Computed values

CaAl2As2 [#166], T/K = 600
functional: DFT-r2SCAN
median MFP of heat-carrying phonons: 20 nm
median group velocity of heat-carrying phonons: 2.9 km s⁻¹
median heat-carrier lifetime: 6.3 ps

LaInPO [#166], T/K = 300
functional: DFT-r2SCAN
a-axis phonon thermal conductivity κph: 10 W m-1 K-1
κ_lat (b axis): 10 W m-1 K-1
lattice thermal conductivity along the c axis: 6.7 W m-1 K-1